Computed values

crystal; symmetry; case; theory; remark; result
2H-WSe2 (P63/mmc) substitutionally doped with rhenium to 5.0×10²⁰ cm⁻³ (3.12% of the tungsten sites); -; layered bulk, q = 0 dopants in a periodic supercell, cell fixed at the host r2SCAN+rVV10 lattice, dopant site mm2, spin-orbit coupling not included; TASK on r2SCAN+rVV10 geometries; "not checked against measurements; another form is close in energy, and other methods may prefer it"; "ΔE_VBM (doped minus undoped, host cores aligned) -0.023 eV; fraction of spectral weight preserved at the valence band edge 98 %; fraction of the valence band edge state on rhenium 2.6 %; Ev(minority spin) − Ev(majority spin) 0.029 eV; CBM energy of the doped crystal relative to the pristine CBM, after alignment at the host cores -0.023 eV; fraction of spectral weight preserved at the conduction band edge 67 %"
amorphous Ga-Zn oxide (Ga:Zn = 1:1); -; "O atom (bonded to 2 Ga and 1 Zn; 2.98 Å from the defect) at an O vacancy holding two H (charge +2; as one H on metal and a hydroxyl; the missing O was bonded to 2 Ga and 1 Zn; nearest metals Ga at 1.9 Å, Ga at 1.9 Å, Ga at 3.5 Å, Zn at 3.8 Å and Ga at 3.8 Å)"; LAK on r2SCAN geometries; "such values missed their lab check; a learned potential made the glass; includes a lasting rearrangement of the glass"; ¹⁷O quadrupolar coupling constant C_Q 3.97 MHz
OH-terminated α-cristobalite SiO2(101), 4.9 single SiOH/nm²; -; "reaction O-Si(OEt)3* + H2O → O-Si(OH)(OEt)2* + EtOH (co-reactant's ligand exchange; following O-H* + Si(OEt)4 → O-Si(OEt)3* + EtOH; the grafted Si is bonded to one O of the surface), 1.63 nm² surface cell"; transition-state theory on ωB97M-V//r2SCAN+rVV10 with a CCSD(T) cluster correction; "r2SCAN+rVV10 missed its lab check on barriers; a higher saddle may lie on the way"; "base-10 logarithm of the rate constant (s⁻¹) at 300 °C, with the adsorbed state as the initial state -0.7; base-10 logarithm of the rate constant (s⁻¹) at 400 °C, with the adsorbed state as the initial state 1.1"
H loss from adsorbed CH3CH(CH3)OH to give CH3CH(CH3)O* and H* on Ru(0001) after preadsorption of 1.9 C5H5 per nm²; -; surface cell area 1.59 nm²; harmonic transition-state theory on rev-vdW-DF2; "this method missed its lab check on clean surfaces' barriers; may be too fast, as any rise to the separated fragments isn't counted"; "log₁₀ of the forward rate constant kf (s⁻¹) at 200 °C 9.3; log₁₀ of the forward rate constant kf (s⁻¹) at 300 °C 9.9; log₁₀ of the forward rate constant kf (s⁻¹) at 400 °C 10.4"
rutile stannic oxide; -; Mn replacing Sn, charge -1, spin 2, about C2h symmetry, nucleus: O with 1 Mn at 1.95 Å and 2 Sn at 2.07 to 2.08 Å, 1.95 Å from the atom with the most spin, mean of 2 alike; hybrid DFT (HSE06); -; p-orbital spin population in the atom's PAW sphere -0.024 electrons
clean rutile GeO2(110) surface; -; reaction Ge* + TiCl4(g) → [1 Ti in Ge's place]* + GeCl4(g) at a top Ge atom (originally bonded to 5 O), 1.43 nm² surface cell; rev-vdW-DF2//r2SCAN+rVV10; "not checked against measurements; sensitive to the slab's thickness"; conversion-step reaction energy (negative = exothermic) -0.51 eV
nickel disilicide; Fm-3m; Zn replacing Si, chemical-potential range limited by precipitation of the pure elements or by vacancies forming spontaneously, without other compounds as competing phases; optB86b-vdW on r2SCAN geometries; not checked against measurements; "Zn impurity formation energy in the Ni-rich limit, referenced to bulk Zn -0.86 eV; Zn impurity formation energy in the Si-rich limit, referenced to bulk Zn -0.37 eV"
amorphous phase of In-Ga-Zn-O with 2:1:3 cation stoichiometry; -; "metal with a share of the trapped electrons at interstitial H (charge -1; with two electrons trapped on metals)"; r2SCAN ΔSCF; "not checked against measurements; a learned potential made the glass; some sites may ionize in a larger cell; most sites include a lasting rearrangement of the glass; most sites are probably less stable than at charge +1"; 1σ spread of the Ga 2p core-level binding-energy shift over 5 sites where that atom is Ga 0.18 eV